* NiAgZn4 (space group C2/m): PET-OMat-S (machine-learned potential) lowest zone-center optical phonon frequency (negative if imaginary) 10.18 cm⁻¹
* barium hafnium oxide Ba4HfO6 (space group No. 167), substitutional Ta impurity at the Hf site, 1 of 4 replaced: revPBE0 (remark: doubtful: the cell isn't fully relaxed) calculated max. energy gap near E_F 4.110 eV, calculated ε(lowest unoccupied) − ε(highest occupied) 0.792 eV, total spin magnetic moment of the cell 1 Bohr magnetons, maximum atom-resolved spin moment 0.215 Bohr magnetons